Simulation summary

crystal	system	functional	remark	result
adsorbed Si<sub>2</sub>Cl<sub>6</sub> on unpassivated Si(100) with a p(2×2) buckled-dimer reconstruction	non-dissociative adsorption, θ = 0.85 nm⁻²	r²SCAN+rVV10	at best metastable, as a reacted form is lower in r2SCAN+rVV10	E<sub>def</sub>(surface) 0.36 eV; adsorbate contribution to the deformation energy 2.96 eV; interaction energy between the deformed adsorbate and the deformed surface -4.45 eV; nonlocal vdW term of the adsorption energy -0.54 eV
fluorine atom bound to the bare ruthenium(0001) surface	surface coverage 0.99 /nm²	r²SCAN+rVV10	-	E<sub>def</sub>(surface) 0.03 eV; interaction energy between the deformed adsorbate and the deformed surface -4.23 eV; nonlocal vdW term of the adsorption energy -0.09 eV; ΔZPE of adsorption 0.04 eV; highest normal-mode wavenumber of the adsorbate in the harmonic approximation 382 cm⁻¹
iPrOH adsorbed on bare C54-TiSi2(001)	non-dissociative adsorption, θ = 0.64 nm⁻²	r²SCAN+rVV10	the thin slab distorts; the surface is metastable, as it has a lower form	E<sub>def</sub>(surface) 0.06 eV; adsorbate contribution to the deformation energy 0.05 eV; interaction energy between the deformed adsorbate and the deformed surface -1.42 eV; nonlocal vdW term of the adsorption energy -0.28 eV
SiMe3Cl adsorbed on bare monoclinic ZrO2(-111)	non-dissociative adsorption, θ = 0.75 nm⁻²	r²SCAN+rVV10	at best metastable, as a reacted form is lower in r2SCAN+rVV10	E<sub>def</sub>(surface) 0.13 eV; adsorbate contribution to the deformation energy 0.06 eV; interaction energy between the deformed adsorbate and the deformed surface -1.03 eV; nonlocal vdW term of the adsorption energy -0.41 eV
CO adsorbed on amorphous SiO2 with 2.1 OSiMe3 and 2.1 OH per nm²	coverage 0.69 per nm², intact	r²SCAN+rVV10	one small patch, and a learned potential made the glass; the surface is metastable, as it has a lower form; at best metastable, as a reacted form is lower in r2SCAN+rVV10	E<sub>def</sub>(surface) 0.02 eV; adsorbate contribution to the deformation energy 0.00 eV; interaction energy between the deformed adsorbate and the deformed surface -0.23 eV; nonlocal vdW term of the adsorption energy -0.15 eV; ΔZPE of adsorption 0.03 eV; highest normal-mode wavenumber of the adsorbate in the harmonic approximation 2177 cm⁻¹
bromine atom adsorbed on the clean (110) facet of RuAl	surface coverage 1.00 /nm²	r²SCAN+rVV10	-	E<sub>def</sub>(surface) 0.12 eV; interaction energy between the deformed adsorbate and the deformed surface -3.66 eV; nonlocal vdW term of the adsorption energy -0.19 eV; ΔZPE of adsorption 0.02 eV; highest normal-mode wavenumber of the adsorbate in the harmonic approximation 211 cm⁻¹
atomic N adsorbed on Si0.5Ge0.5(100), with OH on each dimer's Si and H on its Ge, on alternate sides of the row	surface coverage 0.82 /nm²	r²SCAN+rVV10	the gap nearly closes, so it's sensitive to the cell and method; one random arrangement of the alloy; a bond of the surface opens	E<sub>def</sub>(surface) 1.25 eV; interaction energy between the deformed adsorbate and the deformed surface -5.85 eV; nonlocal vdW term of the adsorption energy -0.07 eV; ΔZPE of adsorption 0.10 eV; highest normal-mode wavenumber of the adsorbate in the harmonic approximation 1087 cm⁻¹
InEt3 adsorbed on amorphous InGaZnO4 with 6.9 OH per nm²	non-dissociative adsorption, θ = 0.86 nm⁻²	r²SCAN+rVV10	one small patch, and a learned potential made the glass; the surface is metastable, as it has a lower form	E<sub>def</sub>(surface) 0.12 eV; adsorbate contribution to the deformation energy 0.12 eV; interaction energy between the deformed adsorbate and the deformed surface -1.79 eV; nonlocal vdW term of the adsorption energy -0.55 eV
H2S adsorbed on bare monoclinic WO3(001)	coverage 0.92 per nm², intact	r²SCAN+rVV10	-	E<sub>def</sub>(surface) 0.18 eV; adsorbate contribution to the deformation energy 0.00 eV; interaction energy between the deformed adsorbate and the deformed surface -1.06 eV; nonlocal vdW term of the adsorption energy -0.22 eV; ΔZPE of adsorption 0.09 eV; highest normal-mode wavenumber of the adsorbate in the harmonic approximation 2587 cm⁻¹
EtI adsorbed on Mo(110), with half a layer of O in threefold hollows (2×1)	non-dissociative adsorption, θ = 0.89 nm⁻²	r²SCAN+rVV10	-	E<sub>def</sub>(surface) 0.11 eV; adsorbate contribution to the deformation energy 0.01 eV; interaction energy between the deformed adsorbate and the deformed surface -1.11 eV; nonlocal vdW term of the adsorption energy -0.46 eV
trisilylamine adsorbed on hydroxylated wurtzite ZnO(10-10), with 3.0 terminal OH, 3.0 bridging OH and 3.0 H2O per nm²	coverage 0.75 per nm², intact	r²SCAN+rVV10	at best metastable, as a reacted form is lower in r2SCAN+rVV10	E<sub>def</sub>(surface) 0.02 eV; adsorbate contribution to the deformation energy 0.04 eV; interaction energy between the deformed adsorbate and the deformed surface -0.68 eV; nonlocal vdW term of the adsorption energy -0.38 eV
AlMe2(OiPr) adsorbed on fluorinated monoclinic HfO2(-111), with 18.3 F per nm²	non-dissociative adsorption, θ = 0.76 nm⁻²	r²SCAN+rVV10	the surface is metastable, as it has a lower form; a bond of the surface opens	E<sub>def</sub>(surface) 2.73 eV; adsorbate contribution to the deformation energy 1.24 eV; interaction energy between the deformed adsorbate and the deformed surface -6.16 eV; nonlocal vdW term of the adsorption energy -0.28 eV